Computed values

## tetragonal Ga2Ir2CoMnV2 (space group P-4m2, No. 115)
r2SCAN results
absolute local spin moment on V including SOC: 0.88 μ_B
absolute local spin moment on Mn including SOC: 3.21 μ_B
absolute local spin moment on Co including SOC: 1.63 μ_B

## rhombohedral OsRbCl6 (space group R-3m, No. 166)
r2SCAN+rVV10 results
absolute local spin moment on Os including SOC: 1.54 μ_B

## tetragonal Pu4YO10 (space group I4/m, No. 87)
r2SCAN+U results
absolute local spin moment on Pu including SOC: 3.36 μ_B
net spin magnetisation including spin-orbit coupling: 14.41 μB per formula unit

## trigonal Rh2RaO6 (space group P-31m, No. 162)
r2SCAN results
absolute local spin moment on Rh including SOC: 0.43 μ_B